Simulation summary

Ba2SrO3 in Cmcm, at a pressure of 1.5 GPa; LDA; calculated band gap: 2.54 eV